Simulation summary

Calculations on Zn2TeS (Cm) with Boltzmann equation in r2SCAN yield a share of the lattice thermal conductivity that is tunnelling between modes at 300 K by the Boltzmann equation in r2SCAN of 0.82 %, a ratio of the best direction's lattice thermal conductivity to the worst's at 300 K by the Boltzmann equation in r2SCAN of 1.27, a lattice thermal conductivity in its worst direction at 300 K by the Boltzmann equation in r2SCAN of 9.62 W/(m K), a mean width of the phonons, as a share of their frequency, at 300 K by the Boltzmann equation in r2SCAN of 1.69 % and a mean lattice thermal conductivity in r2SCAN at 300 K of 10.9 W/(m K).
Calculations on W3Mo3S20 (Pm) (carriers: holes) with HSE06 hybrid DFT (remark: or more) yield a hole mass in HSE06, in the heaviest direction of 50 mₑ.